Formula	Symmetry	Case	Theory	Remark	Result
an O vacancy near the interface of SiO2 on Si3N4	-	2.7 Å into the amorphous SiO2 from interface 1, at a site bonded to 2 Si	DFT-HSE06	one site in one model; one charge is only metastable; this method missed its lab check	ε_vert(-2→-1) − E_VBM(a-Si3N4) 3.11 eV; reorganisation energy released in charge state -1 after vertical charge transition from -2 1.40 eV; ΔQ (-1/-2) 8.4 amu^½ Å
H2S/(2×2)-O/Pt(111) with a quarter monolayer of fcc-site O	-	molecular adsorbate, areal density 0.94 nm⁻²	rev-vdW-DF2	not checked against measurements	energy of adsorption, negative when adsorption is favorable -1.10 eV
a-Ga-Zn-O (cation ratio Ga:Zn = 1:1)	-	Zn atom (neighbours O at 1.91, 2.00, 2.05 and 2.16 Å; H at 1.76 Å; nearest metal Zn at 2.88 Å; 1.76 Å from the defect) at interstitial H (charge 0; as H on metal; nearest metals Zn at 1.8 Å, Zn at 1.9 Å, Ga at 2.5 Å, Ga at 3.2 Å and Zn at 3.5 Å)	HSE06 on r2SCAN geometries	a learned potential made the glass; the structure isn't a minimum in HSE06; this form is never the stable one in HSE06	s-orbital spin population in the atom's PAW sphere -0.008 electrons; p-projected spin density integrated over the atomic PAW sphere 0.010 electrons; n_d↑ − n_d↓ in the atom's PAW sphere 0.054 electrons
amorphous InGaZnO4 with a low mass density of 5.24 g cm⁻³	-	Ga atom (neighbours O at 1.78 and 1.91 Å; H at 1.71 Å; nearest metal Ga at 2.96 Å; 1.69 Å from the defect) with the most spin in its sphere at an O vacancy holding one H (charge 0; as H on metal; the missing O was bonded to 2 Ga and 1 Zn; nearest metals Ga at 1.7 Å, Ga at 1.8 Å, Zn at 3.1 Å, Zn at 3.4 Å and In at 3.8 Å)	HSE06 on r2SCAN geometries	a learned potential made the glass; this form is never the stable one in HSE06	s-orbital spin population in the atom's PAW sphere 0.101 electrons; p-projected spin density integrated over the atomic PAW sphere 0.113 electrons; n_d↑ − n_d↓ in the atom's PAW sphere 0.008 electrons
VSi2	P6_222	isolated 0.84 nm thick (0001) slab, 4 monolayers	RPBE on rescaled r2SCAN geometries	this method missed its lab check on elements' work functions	work function 3.97 eV
unsupported 8-cation-layer (100) slab cleaved from ferroelectric o-ZrO2 (Pca21)	-	polar axis along c, 2 H2O adsorbed on each surface per 26 Å² cell	r2SCAN+rVV10	not checked against measurements	mean cation–O bond length for 2-coordinate O at the surface 2.02 Å; average Bader charge on surface O atoms bonded to 2 cations -1.26 e; mean cation–O bond length for 3-coordinate O at the surface 2.14 Å; average Bader charge on surface O atoms bonded to 3 cations -1.34 e; average M–OH bond length for surface OH coordinated to 2 cations 2.21 Å; mean Bader charge q_B of surface OH species shared by 2 metal centres -0.70 e
ZrO2:Sc (Pca2₁, 6.25% cation-site substitution, 1.56% of O sites vacant for charge balance)	-	σ = 0, single SQS configuration, Zr30Sc2O63	DFT-PBEsol	not checked against measurements	bulk modulus (Voigt–Reuss–Hill average) 205 GPa; VRH shear modulus 97 GPa
reaction Ni(iPr-amd)2* → Ni(CH3CH(CH2)NC(CH3)NCH(CH3)CH3)(iPr-amd)* + H* on Al/Ni-terminated NiAl(110) precovered with 8.5 H per nm²	-	1.64 nm² cell, iPr-amd: N,N'-diisopropylacetamidinate	harmonic transition-state theory on RPBE//rev-vdW-DF2	any barrier to entering the layer is left out; may be too fast, as any rise to the separated fragments isn't counted	log10(s_r) at 300 °C, with s_r the reactive sticking coefficient without blocking by the layer -35.5
the reactant complex of the gas-phase abstraction RhCl(CO)2 + SiH3 → Rh(CO)2 + SiH3Cl	-	doublet	r2SCAN-D4//ωB97X-D3(BJ)	not checked against measurements	H(298 K) − ΣH(free reactants, 298 K) -167.1 kJ mol⁻¹
amorphous HfO2 with 6.7 OH per nm²	-	reaction O-[C6H11]* + MoCl5 → O-MoCl4* + [C6H11]Cl at a full inhibitor layer of 3-hexyne (bound by hexyne + H* → C6H11*; 2.5 per nm²), 1.19 nm² cell, gas at 10 Pa	transition-state theory on rev-vdW-DF2//r2SCAN+rVV10	not checked against measurements; an unconfirmed saddle; one patch of a glass that a learned potential made; the adsorbed precursor is ionized, so this holds only at about one per cell; the separated products may be too high; with estimated vibrations	log10 of net reaction events per site per second at 250 °C, disregarding competing reactions -7.6; log10 of net reaction events per site per second at 400 °C, disregarding competing reactions -6.1; log10 of net reaction events per site per second at 550 °C, disregarding competing reactions -5.1
Ru	P6_3/mmc	isolated 1.07 nm thick (0001) slab, number of atomic layers: 5, T: 300 K, transport axis: [1-100]	PBEsol + non-self-consistent spin-orbit coupling on rescaled r2SCAN geometries	not checked against measurements	ballistic conductance per unit width at E − E_F = -0.2 eV 22.0 G₀/nm; ballistic conductance per unit width at E − E_F = -0.1 eV 23.3 G₀/nm; ballistic conductance per unit width at E − E_F = +0.1 eV 24.9 G₀/nm; ballistic conductance per unit width at E − E_F = +0.2 eV 24.7 G₀/nm
TiNiSi-type ScRuSi	-	geometry optimized at the r²SCAN level, axis convention b < a < c	r2SCAN + Boltzmann transport with a constant relaxation time	this method missed its lab check on Hall coefficients for a constant mean free path; so anisotropic that a polycrystal's value can lie far from the mean	initial slope dρ_H/dB of the ordinary Hall resistivity for B ∥ a at 295 K (negative if electron-like) 1.32 ×10⁻¹⁰ m³/C; ordinary low-field Hall coefficient R_H for B ∥ b at 295 K (negative for electrons) 2.29 ×10⁻¹⁰ m³/C; ordinary weak-field Hall coefficient at 295 K with the field along the c axis (negative for electron-like carriers) 3.87 ×10⁻¹⁰ m³/C; ordinary Hall coefficient R_0 in the weak-field limit at 295 K, averaged over directions (negative for electron-like carriers) 2.49 ×10⁻¹⁰ m³/C
Pca2_1 Hf0.5Zr0.5O2:(La,Ge) with 6.25% La and 3.12% Ge on the cation sublattice and 1.56% charge-compensating V_O on the O sublattice	-	σ = 0, Zr15Hf14La2GeO63 SQS (one configuration), homogeneous P reversal through Pbcm, O anions traversing the metal planes	DFT (LDA)	the same calculation in r2SCAN+rVV10 missed its lab check; real films switch at far lower fields	intrinsic coercive field from max. dE/dP along the path, forward switching 12.5 MV/cm; E_c (intrinsic, max. path slope, backward) 18.1 MV/cm
TiN(111), with a full layer of NH in the places of the next N	-	reaction N-H* + RuO4 → N-RuO3(OH)*, 0.93 nm² cell, gas at 10 Pa	transition-state theory on rev-vdW-DF2//r2SCAN+rVV10	this method missed its lab check on sticking probabilities; a structure isn't fully relaxed; other bonds change too	log10 of the back-reaction rate constant in s⁻¹ at 250 °C 3.9
shorted metal-ferroelectric-metal structure of Pca2_1 Hf0.5Zr0.5O2(001) with V-terminated VN(111) as top and bottom electrodes	-	t_FE = 8 cation layers, ordered cations, B1-VN strained to the FE lattice, abrupt monodomain model, P vs. cubic fluorite	PBEsol on r2SCAN+rVV10 geometries	the same calculation in HSE06 missed its lab check	Schottky barrier for electrons Φ_Bn (P away from the contact) 1.05 eV; n-type Schottky barrier with polarisation pointing towards the interface 1.35 eV; hole Schottky barrier height with polarization pointing away from the interface 3.00 eV; p-type Schottky barrier with polarisation pointing towards the interface 2.70 eV
Cl-atom loss on electron ionization of gaseous MoClBr4 (products: MoBr4⁺ + Cl + 2 e⁻)	-	-	CCSD(T)//ωB97X-D3(BJ)	not checked against measurements; some of this molecule's thresholds have a large triples correction	thermodynamic energy threshold E_thr at 0 K 10.24 eV
SrTiO3 (perovskite, 4 f.u.) with W-for-Ti substitution (×1) and Sr vacancy (×1)	-	minimum-energy configuration among those sampled, fully optimized, P1 symmetry, a ≤ b ≤ c in pseudocubic notation	PBEsol on r2SCAN+rVV10 geometries	not checked against measurements	average Born effective charge of W along the a axis 9.05 e; mean tungsten dynamical effective charge along the b axis 9.03 e; mean Born effective charge Z*_cc of W 8.85 e; average Born effective charge of O along the a axis -3.19 e; mean oxygen dynamical effective charge along the b axis -3.17 e; mean Born effective charge Z*_cc of O -3.07 e
breaking of the silicon-silicon bond in Si(SiH3)(OH)2-SiH3 (a molecular model of silicon) by the NH2O⁻ ion in water	-	plus 3 explicit H2O, etchant conc. 1 M, proceeding associatively	PBE0-D3(BJ)/SMD//B3LYP-D4	this method missed its lab check	maximum Gibbs energy rise from the reactants or any minimum to a later transition state at 25 °C 39.4 kJ mol⁻¹; log10(k_Eyring/s⁻¹) per bond at 25 °C with 1 mol/L etchant 5.9
α-cristobalite SiO2(101) slab bearing 4.9 single silanols (≡Si-OH) per square nanometer of surface	-	band of the Si-O stretch of OH bonded to Si (mixed with the motion of the slab's own bonds; the higher in wavenumber of 2 such; one mode per cell) at the reacting site after the step O-H* + SiMe2(NMe2)2 → O-SiMe2(NMe2)* + HNMe2, cell area 1.6 nm²	r2SCAN+rVV10	such values missed their lab check in r2SCAN+rVV10; the product may have lower forms	harmonic normal-mode frequency 966 cm^-1
the third transition state in the aqueous cleavage of the Si-O bond of Si(OSiH3)2F-OSiH3 (a cluster model of SiO2) by water	-	3 further explicit waters, in pure water, associative path; at this point: H transfer	B3LYP-D4/C-PCM	-	Si–O distance to the leaving group 1.814 Å; imaginary frequency magnitude 454 cm^-1
GaN(0001) with NH2 and NH3 coadsorbed in a 3:1 ratio and occupying all top-layer Ga sites	-	band of the antisymmetric N-H stretch of weakly hydrogen-bonded NH2 bonded to Ga (the lower in wavenumber of 2 such; 3 modes per cell), cell area 1.0 nm²	DFT-PBEsol	the slab has an unscreened polarization field	mean bond length ⟨r⟩ of the stretching bonds 1.030 Å
exchange reaction NbF5(g) + Zn(C2H5)2(g) → Nb(C2H5)F4(g) + Zn(C2H5)F(g)	-	-	collision-limit rate theory on r2SCAN-D4//ωB97X-D3(BJ)	not checked against measurements; no saddle was found, and the real rate may be far lower	log10 of an upper bound on the high-pressure-limit rate coefficient in cm³ molecule⁻¹ s⁻¹ at 100 °C -14.4; log10 of an upper bound on the high-pressure-limit rate coefficient in cm³ molecule⁻¹ s⁻¹ at 200 °C -13.2; log10 of an upper bound on the high-pressure-limit rate coefficient in cm³ molecule⁻¹ s⁻¹ at 300 °C -12.5; log10 of an upper bound on the high-pressure-limit rate coefficient in cm³ molecule⁻¹ s⁻¹ at 400 °C -11.9
(0001) surface of wurtzite CoO bearing 5.7 bridging OH groups per square nanometre, representing cobalt native oxide	-	MoCl5 adsorbed on a full inhibitor layer of butanethiol (bound by BuSH + OH* → C4H9S* + H2O; 5.7 per nm²), 1.40 nm² supercell	rev-vdW-DF2//r2SCAN+rVV10	not checked against measurements; this method nearly closes the oxide's gap	adsorption energy for molecular (undissociated) adsorption, negative if favorable -0.72 eV
gas-phase ion-pair dissociation e⁻ + SeOF → SeF⁺ + O⁻ + e⁻	-	-	r2SCAN-D4//ωB97X-D3(BJ)	not checked against measurements	thermodynamic energy threshold E_thr at 0 K 12.86 eV